DFT results

crystal  space group  case  functional  remark  result
ordered Sb2S0.5Te2.5  Cm  sheet, 3 layers  HSEsol  -  calculated bandgap 0.29 eV
AlIn2B3P3Sb3  P31m  -  PBEsol  -  m_h* (harmonic average over directions) 0.241 m0; isotropic shear modulus μ (Hill approximation) 51.02 GPa; VRH-averaged elastic modulus E 126.7 GPa; max. Γ phonon freq. (computed cell) 657.5 cm^-1; excess enthalpy over a mechanical mixture of P3m1 InBPSb and P3m1 AlBPSb -5.293 meV/atom; polycrystalline Poisson's ratio ν (Hill average) 0.242
Si4CGe3  I-42m  P substituting for C, 1 in 8  r2SCAN  -  lattice constant a 5.287 Å; unit-cell parameter c 10.40 Å; average bond length at the dopant site (4 nearest neighbors) 2.279 Å; volumetric strain based on volume per atom 1.636 %
ZnIn2  Fm-3m  Hg substitutional on In (Hg_In), 1 in 16  r2SCAN+SOC  doubtful  average DOS within approximately ±0.4 eV of the Fermi level 0.329 states/eV per atom